DFT results

[r2SCAN+U with the gap of HSE06, with independent particles] K5NaNi5(P2O7)4 [P1]: film k at 193 nm = 0.10, n (film, λ = 193 nm) = 1.78
[r2SCAN+rVV10] SrHF3 [Pnma]: incompressibility = 64 GPa
[r2SCAN+rVV10, averaged at 300 K] HfMo2O8 [P-3m1]: avg. mh* = 4.12 m0
[r2SCAN+rVV10] ZnSiAsP [I212121]: elastic shear modulus = 54 GPa, E = 134 GPa